Calculated properties

BiSb3S2Se2Te2 (space group Pm) / rev-vdW-DF2 (remark: doubtful: the cell and its end members may not have kept one structure) / ΔE_mix vs. P21/m Sb2SSeTe and P21/m Bi2SSeTe 6.993 meV/atom